Computed values

We ran r²SCAN on Al on the Si site at the (114)[11̄0] symmetric tilt grain boundary in C11b WSi₂ (replacing the least crowded silicon atom, one solute atom for every 0.82 nm²) (remark: not checked against measurements) and found that its solute segregation energy, referenced to a substitutional site in bulk WSi₂ (negative values favour segregation) is 0.13 eV.